Simulation summary

formula, space group, method, remark, enthalpy of formation [eV atom⁻¹]
CaSnS2, P4/mmm, SCAN, -, -1.4
CsNa₂Au₃, "P4/mmm, #123", rSCAN, doubtful: it includes the strain energy of another functional's geometry, -0.3
NbIr₅, "Cmmm, #65", HSE06, -, -0.5
HfGaS, P4/nmm, PBEsol, -, -1.1
Ca₂MgVO₄, "Cmmm, #65", PBEsol, not the ground state, -2.5
CaIrPd, "Imma, #74", vdW-DF-cx, doubtful: it includes the strain energy of another functional's geometry, -0.5
Cu₃Cd, "Pm3̄m, #221", MACE-MPA-0 (machine-learned potential), -, 0.1
V₂MoAu, "P4/nmm, #129", HSE06, doubtful: it includes the strain energy of another functional's geometry, -0.1